Calculated properties

Calculations on Ir(MeCp)(chd) adsorbed on Ir(211) precovered with 7.7 O per nm² (1.82 nm² cell, chd: 1,3-cyclohexadiene) with rev-vdW-DF2 (remark: an adsorbate's ring lies on the surface, and has nearly left its metal; an adsorbed state may be short-lived) yield a shortest bond from adsorbate Ir to surface Ir of 2.57 Å, a nearest-neighbour C_ads–Ir_surf distance of 2.12 Å, a longest carbon-carbon bond length in the adsorbate of 1.54 Å and a d_max(Ir-C) within the adsorbate of 2.29 Å.